Computed values

| Crystal | Space group | Case | Method | Remark | Result |
|---|---|---|---|---|---|
| cubic Laves phase TaCr2 | - | bismuth atom occupying a chromium lattice site, site fraction 1/16 | HSE03 | - | electronic density of states near the Fermi level (within about 0.4 eV) 0.636 states/eV per atom |
| orthorhombic Ba4PdZn3 | Pmm2, orthorhombic | neutral zinc vacancy (site 1 of 3), cell size N_atoms = 32 | HISS | - | electronic density of states near the Fermi level (within about 0.4 eV) 0.719 states/eV per atom |
| monoclinic Y4RuIr | C2/c, monoclinic | neutral ruthenium vacancy, cell size N_atoms = 24 | HSE06 | - | electronic density of states near the Fermi level (within about 0.4 eV) 0.711 states/eV per atom |
| monoclinic Pt3SSe3Te2 | Cm, monoclinic | bromine atom occupying a tellurium lattice site (site 2 of 2), site fraction 1/12 | HSE06+D3(BJ) | - | electronic density of states near the Fermi level (within about 0.4 eV) 0.230 states/eV per atom |
| trigonal La6RhSb2 | P31m, trigonal | neutral rhodium interstitial, cell size N_atoms = 27 | vdW-DF-cx | - | electronic density of states near the Fermi level (within about 0.4 eV) 1.062 states/eV per atom |
| Sr2Au3Ga6 | P31m | neutral Ga vacancy (4-fold site), 33-atom cell | HSE06 | - | electronic density of states near the Fermi level (within about 0.4 eV) 0.366 states/eV per atom |
| tetragonal Be12Fe | I4/mmm, tetragonal | titanium atom occupying an iron lattice site, site fraction 1/4 | mTASK | - | electronic density of states near the Fermi level (within about 0.4 eV) 0.149 states/eV per atom; spin polarization around the Fermi energy -6.78 %; M_tot per cell 6.663 μB; maximum site-projected spin moment 2.601 μB |
| orthorhombic Si2CGe | Pmm2, orthorhombic | neutral germanium vacancy (site 2 of 3), cell size N_atoms = 48 | LDA | - | electronic density of states near the Fermi level (within about 0.4 eV) 0.127 states/eV per atom |
| antiperovskite Yb3PbO | - | scandium atom occupying an ytterbium lattice site, x_Sc = 16.7% | HSE06 | - | electronic density of states near the Fermi level (within about 0.4 eV) 0.346 states/eV per atom |
| tetragonal Hf2FeIr2CuGa2 | P-4m2, tetragonal | neutral iridium vacancy (site 1 of 2), cell size N_atoms = 32 | PBEsol | - | electronic density of states near the Fermi level (within about 0.4 eV) 0.474 states/eV per atom; M_tot per cell 0.000 μB; maximum site-projected spin moment 0.000 μB |
| tetragonal K2CoSnO4 | I-4, tetragonal | neutral potassium vacancy (site 2 of 2), cell size N_atoms = 32 | PBEsol | - | electronic density of states near the Fermi level (within about 0.4 eV) 0.298 states/eV per atom; spin polarization around the Fermi energy -90.43 %; M_tot per cell 13 μB; maximum site-projected spin moment 2.569 μB |
| HfTaNbC3 | P4mm | Ti substituting for Ta (site 2 of 2), 1 in 8 | r²SCAN+D3(BJ)+SOC | - | electronic density of states near the Fermi level (within about 0.4 eV) 0.285 states/eV per atom |
| orthorhombic Pt13Ag3 | Amm2, orthorhombic | gold atom occupying a silver lattice site (next to 1 Ag and 11 Pt), site fraction 1/6 | PBEsol | - | electronic density of states near the Fermi level (within about 0.4 eV) 1.241 states/eV per atom |
| FeB-type zirconium monogermanide | - | hafnium atom occupying a zirconium lattice site, site fraction 1/16 | N12 | doubtful: the average over energy may be far from the value at the Fermi level itself, and can even change the other way | electronic density of states near the Fermi level (within about 0.4 eV) 0.324 states/eV per atom |
| trigonal silicon monotelluride (SiTe) | P-3m1, trigonal | - | rVV10 | doubtful | electronic density of states near the Fermi level (within about 0.4 eV) 0.183 states/eV per atom |
| orthorhombic CuGe3As4 | Pmn21, orthorhombic | - | LDA | - | electronic density of states near the Fermi level (within about 0.4 eV) 0.268 states/eV per atom |
| hexagonal Zr5AlSb3 | P63/mcm, hexagonal | - | r²SCAN-L | - | electronic density of states near the Fermi level (within about 0.4 eV) 0.472 states/eV per atom |
| MoRu3Si2 | P4/mmm | - | AM05 | - | electronic density of states near the Fermi level (within about 0.4 eV) 0.468 states/eV per atom |
| rhombohedral ScVCr2O6 | R3, rhombohedral | neutral scandium antisite on the chromium site (site 2 of 2), cell size N_atoms = 40 | PBEsol | - | electronic density of states near the Fermi level (within about 0.4 eV) 0.355 states/eV per atom; spin polarization around the Fermi energy -88.02 %; M_tot per cell 13 μB; maximum site-projected spin moment 2.311 μB |
| hexagonal vanadium diboride | - | lutetium atom occupying a vanadium lattice site, site fraction 1/8 | HSE06 | - | electronic density of states near the Fermi level (within about 0.4 eV) 0.277 states/eV per atom |
| tetragonal Hf2SnSb3 | P-4m2, tetragonal | neutral carbon in an interstitial position, cell size N_atoms = 24 | MS2 | - | electronic density of states near the Fermi level (within about 0.4 eV) 0.313 states/eV per atom |
| Ir7Ga | Fm-3m | Ni substituting for Ir (next to 12 Ir), 14.3% Ni | LDA | - | electronic density of states near the Fermi level (within about 0.4 eV) 1.154 states/eV per atom |
| tetragonal ZrTi3Au4 | P4mm, tetragonal | - | WC | - | electronic density of states near the Fermi level (within about 0.4 eV) 0.619 states/eV per atom |
| orthorhombic SnSeTe | Pnma, orthorhombic | - | vdW-DF3-opt2 | - | electronic density of states near the Fermi level (within about 0.4 eV) 0.284 states/eV per atom |
| tetragonal ZrTi3Mn2 | P4/mmm, tetragonal | iron atom occupying a manganese lattice site, site fraction 1/8 | r2SCAN | - | electronic density of states near the Fermi level (within about 0.4 eV) 0.974 states/eV per atom |
| triclinic SnGe11 | P1, triclinic | arsenic atom occupying a germanium lattice site (site 9 of 11), site fraction 1/33 | r2SCAN | - | electronic density of states near the Fermi level (within about 0.4 eV) 0.147 states/eV per atom |
| Y3PtAl3Ge2 | P-62m | - | HSE06 | - | electronic density of states near the Fermi level (within about 0.4 eV) 0.334 states/eV per atom |
| NbSe2 | P63/mmc | Ir substituting for Nb (site 2 of 2), 1 in 12 | r²SCAN+D3(BJ)-ATM | - | electronic density of states near the Fermi level (within about 0.4 eV) 0.585 states/eV per atom |
| tetragonal cobalt distannide (CoSn2) | I4/mcm, tetragonal | iridium atom occupying a cobalt lattice site, site fraction 1/8 | PBEsol | - | electronic density of states near the Fermi level (within about 0.4 eV) 0.520 states/eV per atom |
| tetragonal TaMn3Ni12 | P4/mmm, tetragonal | iron atom occupying a nickel lattice site (site 3 of 5), x_Fe = 4.17% | r2SCAN | - | electronic density of states near the Fermi level (within about 0.4 eV) 0.563 states/eV per atom; spin polarization around the Fermi energy -21.60 %; M_tot per cell 34.34 μB; maximum site-projected spin moment 3.688 μB |
| tetragonal W2Rh3Zn | P4/mmm, tetragonal | - | r2SCAN | - | electronic density of states near the Fermi level (within about 0.4 eV) 0.535 states/eV per atom |
| tetragonal LaCoBC | P4/nmm, tetragonal | - | HISS | - | electronic density of states near the Fermi level (within about 0.4 eV) 0.370 states/eV per atom; spin polarization around the Fermi energy -53.30 %; maximum site-projected spin moment 1.785 μB |